DFT results

amorphous SiO2 with 4.1 OH/nm², reaction [C2H3O2]* + Ru(acac)2(CO)2 → [C2H3O2]Ru(acac)2(CO)* + CO (Ru(acac)2(CO)2 = bis(acetylacetonato)dicarbonylruthenium) at a full inhibitor layer of acetic acid (bound by AcOH + OH* → C2H3O2* + H2O; 3.4 per nm²), 1.45 nm² periodic slab, gas held at 10 Pa by transition-state theory on r²SCAN+rVV10 (remark: not checked against measurements; an unconfirmed saddle; crowded by its periodic images; one patch of a glass that a learned potential made; the slab has a lower form; with estimated vibrations) → log10 of the prefactor of the reaction from the adsorbed state in s⁻¹ (250 °C) 10.7, log10 of the rate constant of the reaction from the adsorbed state in s⁻¹ (250 °C) -11.8
amorphous InGaZnO4 of low density (5.53 g/cm³), O atom (of a hydroxyl; neighbours Ga at 1.87 Å (which has 3 O), In at 2.18 Å (5 O); H at 0.984 Å; 0.98 Å from the defect) at an O vacancy holding two H (charge +2; as one H on metal and a hydroxyl; the missing O was bonded to 3 In and 1 Ga; nearest metals Ga at 1.9 Å, In at 2.3 Å, In at 2.4 Å, In at 2.6 Å and In at 3.5 Å) by r²SCAN (remark: such values missed their lab check; a learned potential made the glass; includes a lasting rearrangement of the glass) → quadrupole coupling C_Q of ¹⁷O 7.25 MHz, field-gradient asymmetry η 0.46